DFT results

| crystal | space group | case | functional | remark | result |
|---|---|---|---|---|---|
| NbN | Fm-3m | in tension along [100], other stresses relaxed | r2SCAN | in r2SCAN the structure is unstable, or nearly so, even before it's strained | strain perpendicular to both the pulling direction and [010] at 1% axial extension -0.2 %; strain perpendicular to both the pulling direction and [010] at 2.5% axial extension -0.4 %; strain perpendicular to both the pulling direction and [010] at 5% axial extension -0.9 %; strain perpendicular to both the pulling direction and [010] at 7.5% axial extension -1.3 %; strain perpendicular to both the pulling direction and [010] at 10% axial extension -1.7 %; strain perpendicular to both the pulling direction and [010] at 12.5% axial extension -2.1 % |
| Ru | P6$_3$/mmc | compression ∥ [0001], all other σ$_{ij}$ = 0 | r2SCAN | - | lateral strain ε$_{lat}$ normal to the plane containing the load axis and [2-1-10] at 12% longitudinal compressive strain 5.3 %; lateral strain ε$_{lat}$ normal to the plane containing the load axis and [2-1-10] at 14% longitudinal compressive strain 7.0 %; lateral strain ε$_{lat}$ normal to the plane containing the load axis and [2-1-10] at 16% longitudinal compressive strain 9.1 %; lateral strain ε$_{lat}$ normal to the plane containing the load axis and [2-1-10] at 18% longitudinal compressive strain 12.3 % |
| TiSrO$_3$ | Pm-3m | cubic perovskite structure, in tension along [111], other stresses relaxed | r2SCAN | in r2SCAN the structure is unstable, or nearly so, even before it's strained; run without spin, though a magnetic state lies lower at the highest stress | strain perpendicular to both the pulling direction and [1-10] at 15% axial extension -2.8 %; strain perpendicular to both the pulling direction and [1-10] at 17.5% axial extension -3.2 %; strain perpendicular to both the pulling direction and [1-10] at 20% axial extension -3.5 %; strain perpendicular to both the pulling direction and [1-10] at 22.5% axial extension -3.8 %; strain perpendicular to both the pulling direction and [1-10] at 25% axial extension -4.0 %; strain perpendicular to both the pulling direction and [1-10] at 27.5% axial extension -4.2 % |
| AlTi | P4/mmm | L10 structure, in tension along [001], other stresses relaxed | r2SCAN | - | transverse strain ε_[100] under an applied tensile strain of 15% -3.8 %; transverse strain ε_[100] under an applied tensile strain of 17.5% -4.1 % |
| AlRu | Pm-3m | uniaxial tension along [111] superimposed on a constant hydrostatic pressure of 4 GPa, other stress components relaxed, stress and strain relative to the hydrostatic state | r2SCAN | run without spin, though a magnetic state lies lower at the highest stress; past the first instability in r2SCAN | strain perpendicular to both the pulling direction and [1-10] at 30% axial extension -7.3 % |
| Co | P6$_3$/mmc | uniaxial tension along [2-1-10] superimposed on a constant hydrostatic pressure of 8 GPa, other stress components relaxed, stress and strain relative to the hydrostatic state | PBEsol | - | transverse strain ε_[0001] under an applied tensile strain of 10% -2.0 % |
| TaN | P-6m2 | WC structure, uniaxial tensile stress along [0001] superimposed on a constant 2 GPa hydrostatic tension, stress and strain measured from the hydrostatically prestressed state | r2SCAN | - | transverse strain ε_[2-1-10] under an applied tensile strain of 15% -1.5 % |
| MoSi$_2$ | I4/mmm | C11b phase, under uniaxial compressive stress along [001] | r2SCAN | past the first instability in r2SCAN | lateral strain ε$_{lat}$ parallel to [100] at 30% axial shortening 11.3 % |
| InP | F-43m | uniaxial tension along [100] superimposed on a constant hydrostatic pressure of 8 GPa, other stress components relaxed, stress and strain relative to the hydrostatic state | r2SCAN | - | strain perpendicular to both the pulling direction and [010] at 15% axial extension -5.2 %; strain perpendicular to both the pulling direction and [010] at 17.5% axial extension -5.9 % |
| AlN | P6$_3$mc | ordered alloy with Zn substituting for 1 of 8 Al atoms, wurtzite, charge-neutral Al$_7$ZnN$_8$ supercell, space group P3m1, uniaxial tension along [0001], other stress components relaxed | r2SCAN | - | strain perpendicular to both the pulling direction and [2-1-10] at 1% axial extension -0.3 %; strain perpendicular to both the pulling direction and [2-1-10] at 2.5% axial extension -0.5 %; strain perpendicular to both the pulling direction and [2-1-10] at 5% axial extension -0.9 %; strain perpendicular to both the pulling direction and [2-1-10] at 7.5% axial extension -1.2 %; strain perpendicular to both the pulling direction and [2-1-10] at 10% axial extension -1.4 %; strain perpendicular to both the pulling direction and [2-1-10] at 12.5% axial extension -1.5 % |
| Mo | Im-3m | uniaxial tension along [111] superimposed on a constant hydrostatic pressure of 8 GPa, other stress components relaxed, stress and strain relative to the hydrostatic state | r2SCAN | - | transverse strain ε_[1-10] under an applied tensile strain of 1% -0.3 %; transverse strain ε_[1-10] under an applied tensile strain of 2.5% -0.8 %; transverse strain ε_[1-10] under an applied tensile strain of 5% -1.6 %; transverse strain ε_[1-10] under an applied tensile strain of 7.5% -2.3 %; transverse strain ε_[1-10] under an applied tensile strain of 10% -3.0 %; transverse strain ε_[1-10] under an applied tensile strain of 12.5% -3.7 % |
| CoSi$_2$ | Fm-3m | CaF2-type, tensile loading along [111] at a fixed hydrostatic tensile stress of 2 GPa, remaining stresses relaxed, σ and ε referenced to the hydrostatic state | r2SCAN | the structure may change to another form before the highest stress | transverse strain ε_[1-10] under an applied tensile strain of 22.5% -4.9 % |
| SiO$_2$ | P3$_1$21 | alpha-quartz, compressed in the [10-10] direction with the remaining stresses relaxed to zero | r2SCAN | - | lateral strain ε$_{lat}$ parallel to [-12-10] at 23% axial shortening 4.6 %; lateral strain ε$_{lat}$ parallel to [-12-10] at 24% axial shortening 5.0 % |
| GaAs | F-43m | ordered alloy with Sc substituting for 1 of 8 Ga atoms, F-43m Ga$_7$ScAs$_8$ cell, zero net charge, [111] tensile loading, transverse and shear stresses relaxed | r2SCAN | - | strain perpendicular to both the pulling direction and [1-10] at 1% axial extension -0.2 %; strain perpendicular to both the pulling direction and [1-10] at 2.5% axial extension -0.6 %; strain perpendicular to both the pulling direction and [1-10] at 5% axial extension -1.1 %; strain perpendicular to both the pulling direction and [1-10] at 7.5% axial extension -1.5 %; strain perpendicular to both the pulling direction and [1-10] at 10% axial extension -1.8 %; strain perpendicular to both the pulling direction and [1-10] at 12.5% axial extension -2.1 % |
| Al | Fm-3m | uniaxial tension along [111] superimposed on a constant hydrostatic pressure of 4 GPa, other stress components relaxed, stress and strain relative to the hydrostatic state | r2SCAN | - | transverse strain ε_[1-10] under an applied tensile strain of 15% -2.6 % |
| WSi$_2$ | I4/mmm | C11b crystal, pulled along [100], hydrostatic confining pressure held at 4 GPa, other stresses relaxed, stress and strain exclude the hydrostatic preload | r2SCAN | past the first instability in r2SCAN | transverse strain ε_[010] under an applied tensile strain of 15% -3.8 %; transverse strain ε_[010] under an applied tensile strain of 16.2% -4.5 %; transverse strain ε_[010] under an applied tensile strain of 17.5% -5.8 % |
| AlNi | Pm-3m | compression ∥ [100], all other σ$_{ij}$ = 0 | r2SCAN | past the first instability in r2SCAN | lateral strain ε$_{lat}$ normal to the plane containing the load axis and [010] at 24% longitudinal compressive strain 9.0 %; lateral strain ε$_{lat}$ normal to the plane containing the load axis and [010] at 26% longitudinal compressive strain 9.8 %; lateral strain ε$_{lat}$ normal to the plane containing the load axis and [010] at 28% longitudinal compressive strain 11.0 %; lateral strain ε$_{lat}$ normal to the plane containing the load axis and [010] at 30% longitudinal compressive strain 12.7 % |
| GaN | P6$_3$mc | wurtzite, uniaxial tension along [10-10], all other stress components relaxed | r2SCAN | - | strain perpendicular to both the pulling direction and [-12-10] at 15% axial extension -2.9 %; strain perpendicular to both the pulling direction and [-12-10] at 17.5% axial extension -3.2 %; strain perpendicular to both the pulling direction and [-12-10] at 20% axial extension -3.3 %; strain perpendicular to both the pulling direction and [-12-10] at 22.5% axial extension -1.0 % |
| BaTiO3 | P4mm | tetragonal perovskite structure, in tension along [110], other stresses relaxed | r2SCAN | in r2SCAN the structure is unstable, or nearly so, even before it's strained | transverse strain ε_[001] under an applied tensile strain of 30% -8.5 %; transverse strain ε_[001] under an applied tensile strain of 32.5% -8.7 %; transverse strain ε_[001] under an applied tensile strain of 35% -8.9 %; transverse strain ε_[001] under an applied tensile strain of 37.5% -9.0 %; transverse strain ε_[001] under an applied tensile strain of 40% -9.3 %; transverse strain ε_[001] under an applied tensile strain of 42.5% -9.3 % |
| W | Im-3m | uniaxial tension along [100] superimposed on a constant hydrostatic pressure of 4 GPa, other stress components relaxed, stress and strain relative to the hydrostatic state | r2SCAN | - | transverse strain ε_[010] under an applied tensile strain of 15% -4.4 %; transverse strain ε_[010] under an applied tensile strain of 17.5% -5.4 %; transverse strain ε_[010] under an applied tensile strain of 20% -6.4 % |
| Al$_2$O$_3$ | R-3c | corundum phase, under uniaxial tensile stress in the [10-11] direction | r2SCAN | - | transverse strain ε_[-12-10] under an applied tensile strain of 13.9% 0.4 %; transverse strain ε_[-12-10] under an applied tensile strain of 15% 0.7 %; transverse strain ε_[-12-10] under an applied tensile strain of 16.2% 1.0 %; transverse strain ε_[-12-10] under an applied tensile strain of 17.5% 1.4 % |
| Cu | Fm-3m | in tension along [210], other stresses relaxed | r2SCAN | - | strain perpendicular to both the pulling direction and [001] at 1% axial extension -0.1 %; strain perpendicular to both the pulling direction and [001] at 2.5% axial extension -0.2 %; strain perpendicular to both the pulling direction and [001] at 5% axial extension 0.2 %; strain perpendicular to both the pulling direction and [001] at 6.2% axial extension 0.6 %; strain perpendicular to both the pulling direction and [001] at 7.5% axial extension 1.2 %; strain perpendicular to both the pulling direction and [001] at 8.8% axial extension 2.0 % |
| In | I4/mmm | body-centred tetragonal structure, in tension along [110], other stresses relaxed | r2SCAN | in r2SCAN the structure is unstable, or nearly so, even before it's strained; past the peak, where the crystal may have given way | transverse strain ε_[001] under an applied tensile strain of 2.8% -2.8 % |
| Pt$_2$Si | I4/mmm | tensile loading in the [110] direction, uniaxial stress state | r2SCAN | past the peak, where the crystal may have given way | transverse strain ε_[001] under an applied tensile strain of 2.5% -1.9 % |